Calculated properties

O vacancy near the interface of the (001) face of monoclinic ZrO2 on amorphous SiO2, at a depth of 3.5 Å in amorphous SiO2 from interface 2, 2-fold coordinated by Si | HSE06 (remark: one site in one model; a metastable level; this method missed its lab check) | optical level for charge +1 to 0, above the valence-band maximum of monoclinic ZrO2: 3.20 eV | reorganisation energy released in charge state 0 after vertical charge transition from +1: 2.08 eV | ΔQ = (Σ mi ΔR_i²)^½ between charge states +1 and 0: 2.9 amu^½ Å